Simulation summary

r2SCAN run on Si (Fd-3m), substitutional Ta on the Si site at the interstitial-type Frank partial dislocation, Burgers vector 1/3⟨111⟩, line along ⟨110⟩, fault plane (111), core structure: 5/7 ring, with every atom fourfold, one defect per 15.4 Å of line finished: nearest-neighbour distance of Ta in the bulk, charge state 0 = 2.50 Å, Löwdin partial charge of Ta in the bulk for the 0 charge state = 0.65 e, Hirshfeld magnetic moment of Ta in the bulk in charge state 0 = 0.65 Bohr magnetons, relaxation volume in the bulk, charge state 0 = 9.9 Å3
r2SCAN run on Ta_i in amorphous Si3N4, charge state +3, averaged over the lowest-energy site in each cell (remark: this method missed its lab check; a learned potential made the glass; the guest binds to a flaw of the glass in some cells) finished: shortest Ta–X distance (X = any atom) = 1.95 Å